First-principles data

| crystal | space group | measured | theory | result |
|---|---|---|---|---|
| CdGaAlTe4 | No. 7 | - | r2SCAN+rVV10 | ρ 5.31 g/cm³; E_hull (compound itself excluded from the hull) 7 meV per atom; atomisation energy per atom 3.08 eV/atom |
| BaVSi2O7 | No. 87 | BaVSi2O7 (suzukiite, Ama2): density 4.03 g/cm³ (from X-ray cell; natural, contains about 3.2% SrO) | r2SCAN+U | ρ 4.14 g/cm³ |